Computed values

compound & case & method & remark & intensity-weighted mean harmonic frequency [1/cm] & harmonic frequency ω of the deuterated analog (D for H) [1/cm] \\
\hline
hydroxylated (101) face of α-cristobalite SiO$_{2}$ with 4.9 OH nm⁻² present as single silanols & band of the bend of CH bonded to two C and Hf (the 2nd highest in wavenumber of 6 such; 2 modes per cell) at the reacting site after the step O-H* + HfCp2Me2 → O-Hf(C5H5)2Me* + CH4, cell covering 1.6 square nanometres & r2SCAN+rVV10 & such values missed their lab check in r2SCAN+rVV10; the product may have lower forms & 1279 & 1003 \\